Simulation summary

compound, theory, shortest distance across [Å], interface dipole [eV]
cubic SnTe (111) with a trigonal PdTe2 (0001) overlayer, r2SCAN+rVV10, 3.06, 0.561